Computed values

Ti2CoNiSi2 [Pmc21], (010) surface, 13.8 Å film
functional: r2SCAN+rVV10
DOS within ~0.2 eV of E_F: 0.727 states/eV per atom

Hf2InN (11-20) [No. 160], film thickness 9.6 Å
functional: TASK
DOS within ~0.2 eV of E_F: 0.411 states/eV per atom

TaMo3 (101) [No. 129], film thickness 9.2 Å
functional: SCAN+rVV10
DOS within ~0.2 eV of E_F: 0.764 states/eV per atom

RhCu5Al6 (010) [No. 65], film thickness 6.3 Å
functional: GAM
remark: doubtful
DOS within ~0.2 eV of E_F: 0.291 states/eV per atom

Sc2RuCo [Fm-3m], (110) surface, 8.8 Å film
functional: AM05
DOS within ~0.2 eV of E_F: 1.126 states/eV per atom

Ir2RhAl8 (001) [No. 71], film thickness 17.1 Å
functional: r2SCAN+SOC
DOS within ~0.2 eV of E_F: 0.304 states/eV per atom

Pd2SnP (010) [No. 62], film thickness 9.2 Å
functional: r²SCAN
DOS within ~0.2 eV of E_F: 0.472 states/eV per atom

Ba5Mg4Ga, (110) film, parent-cubic {110} orientation, thickness of about 9 Å, with replacement of the outermost gallium by aluminum
functional: GGA-PBEsol
DOS within ~0.2 eV of E_F: 1.102 states/eV per atom

RuPtNi2 (110) [No. 123], film thickness 11.2 Å
functional: WC
DOS within ~0.2 eV of E_F: 1.342 states/eV per atom

WTi2VC4, (11-20) film, about 8 Å thick, with Ta for the outermost Ti
functional: SOGGA
DOS within ~0.2 eV of E_F: 0.494 states/eV per atom

ScHfIr2 (100) [No. 139], film thickness 6.6 Å
functional: optB88-vdW
DOS within ~0.2 eV of E_F: 0.602 states/eV per atom

Y3PdAg2 (11-20) [No. 164], film thickness 5.0 Å
functional: HSEsol
remark: doubtful
DOS within ~0.2 eV of E_F: 0.796 states/eV per atom

Ti5MnRh4 [No. 123]
functional: HSE
DOS within ~0.2 eV of E_F: 0.426 states/eV per atom

BaCaZn, (100) film, about 14 Å thick, orientation given in the ordered crystal's axes, with strontium in place of the outermost calcium
functional: LDA
DOS within ~0.2 eV of E_F: 0.875 states/eV per atom

AgCu2Al (110) [No. 99], film thickness 4.3 Å
functional: r²SCAN
DOS within ~0.2 eV of E_F: 0.521 states/eV per atom

Ni5As (110) [No. 12], film thickness 4.1 Å
functional: r2SCAN+rVV10
DOS within ~0.2 eV of E_F: 1.793 states/eV per atom

V4Pt5Au (110) [No. 123], film thickness 3.8 Å
functional: r2SCAN+SOC
DOS within ~0.2 eV of E_F: 1.109 states/eV per atom

ScPtSn, (110) film, thickness t ≈ 9 Å
functional: LDA
DOS within ~0.2 eV of E_F: 0.769 states/eV per atom

Ru4Ir [R-3m], (10-11) surface, 9.2 Å film
functional: r²SCAN
DOS within ~0.2 eV of E_F: 1.234 states/eV per atom

NbPd8 [No. 139]
functional: r²SCAN
DOS within ~0.2 eV of E_F: 0.714 states/eV per atom

Sc3SiTe2 [C2/m], (010) surface, 6.0 Å film
functional: r²SCAN
DOS within ~0.2 eV of E_F: 0.544 states/eV per atom

ScRh4 [No. 87]
functional: rev-vdW-DF2
DOS within ~0.2 eV of E_F: 1.037 states/eV per atom

TiPdIn, (10-10) film, ~8 Å thick, outermost In replaced by Zn
functional: optB88-vdW
DOS within ~0.2 eV of E_F: 1.324 states/eV per atom

BaSrRu2O6 [No. 121]
functional: HSE
DOS within ~0.2 eV of E_F: 0.179 states/eV per atom
degree of spin polarisation around E_F: -98.95 %
maximum local spin moment: 1.253 μB